DFT results

[r²SCAN] cubic intermetallic GdCu₄Au (space group #216): distance between nearest copper atoms = 2.49 angstrom, NN Cu–Au separation = 2.94 angstrom, NN Gd–Cu separation = 2.94 angstrom
[r2SCAN+U+rVV10] MnFeI4 (space group P-42c): NN Fe–I separation = 2.66 angstrom, NN Mn–I separation = 2.72 angstrom
[r²SCAN] orthorhombic intermetallic ScZr (space group #59): distance between nearest zirconium atoms = 3.16 angstrom, NN Sc–Zr separation = 3.17 angstrom
[r²SCAN] Mg2FePt5 (space group Pbam): NN Fe–Pt separation = 2.61 angstrom, NN Mg–Pt separation = 2.69 angstrom